an Y₅Ge₃/GaAs(100) Schottky junction was studied in r²SCAN, where its specific interfacial energy equals -0.69 J/m2.